F on O's site next to a vacancy of Ga in β-Ga2O3 (space group C2/m) (charge 0, spin 1, on the Ga site with 4 O at a mean 1.84 Å and the O site with 3 Ga at a mean 1.91 Å, about C1 symmetry, nucleus: Ga with 4 O at 1.83 to 1.87 Å, 3.53 Å from the atom with the most spin) was studied in PBEsol on HSE06 geometries (remark: the isotropic part lacks core polarization), where its A_iso(⁶⁹Ga) equals -23.9 MHz and its ⁶⁹Ga anisotropic hyperfine parameter b (A∥ = a + 2b) equals 0.68 MHz.
Within HSE06 hybrid DFT, the point defect As_{Ga} in GaN (charge +1, spin 1/2, about C3v symmetry, nucleus: Ga with 4 N at 1.93 to 2.01 Å, 3.86 Å from the atom with the most spin, mean of 6 alike) (remark: this charge is never the stable one; the isotropic part lacks core polarization) is found to have an A_iso(⁶⁹Ga) of -11.1 MHz and a ⁶⁹Ga anisotropic hyperfine parameter b (A∥ = a + 2b) of 0.39 MHz.
Within DD-PBE0 on HSE06 geometries, the point defect Mn_{Ga} in InGaZnO4 (space group P2/m) (Ga and Zn ordered in rows, charge 0, spin 2, about Cs symmetry, nucleus: Ga with 5 O at 1.87 to 2.18 Å, 3.33 Å from the atom with the most spin, mean of 2 alike) (remark: the isotropic part lacks core polarization) is found to have an A_iso(⁶⁹Ga) of 11.5 MHz and a ⁶⁹Ga anisotropic hyperfine parameter b (A∥ = a + 2b) of 0.69 MHz.